First-principles data

SnGaAu$_6$ in R-3, no. 148; DFT-r2SCAN; modulus of rigidity 17.9 GPa; E-modulus 50.8 GPa; Poisson's coefficient ν 0.42; ρ 15.2 g/cm3; bulk modulus under hydrostatic loading 102 GPa; A$_U$ 0.61
Zr$_2$Ge in Pnma, no. 62; DFT-r2SCAN; plasma frequency 2.71 eV; root-mean-square Fermi velocity 2.85 ×10⁵ m/s; λ × ρ$_0$ 20.9 ×10⁻¹⁶ Ω m²; plasma frequency along the direction where it is lowest 2.09 eV; maximum plasma frequency 3.36 eV; resistivity × MFP along the best axis 13.8 ×10⁻¹⁶ Ω m²
GaSbO3 in R-3; r²SCAN+rVV10; hole effective mass m$_h$* in the (001) plane 1.0 m0; m$_h$* (∥ c) 0.96 m0
Ba3CaRu2O9 in P63/mmc; DFT-r2SCAN; Curie-Weiss temperature θ$_{CW}$ -403 K
Ga$_4$CuIr$_3$La$_2$ in P-4m2, no. 115; DFT-r2SCAN; calculated band gap with SOC 0.00 eV
UCs$_2$SCl$_5$ in I4mm, no. 107; DFT-HSE06; calculated bandgap 3.05 eV
PdGd in Cmcm, no. 63; DFT-r2SCAN; logarithmic volume derivative of the magnetic moment 0.07; bulk modulus under hydrostatic loading 84.4 GPa
Bi$_2$ZnTi$_8$ in C2/m, no. 12; DFT-r2SCAN; E$_f$ -0.12 eV/atom
Pt2AuGe4 in R-3m; DFT-r2SCAN; lightness in the CIE L*a*b* color space 81; CIE 1976 a* coordinate 5; b* value -1; C* 5
Sn$_2$Ag$_2$Sr in I4/mmm, no. 139; DFT-r2SCAN; optical absorption per unit volume of a small spherical particle in water between 400 and 700 nm 16 μm²/μm³; optical absorption per unit volume of a small spherical particle in water between 700 and 1350 nm 12 μm²/μm³
Rh$_3$S$_8$ in P2$_1$/c, no. 14; DFT-r2SCAN; N(E$_F$) 0.36 per eV per atom
ZnAgPtMg in F-43m, no. 216; DFT-r2SCAN; lightness in the CIE L*a*b* color space 91; CIE 1976 a* coordinate -1; b* value 31; C* 31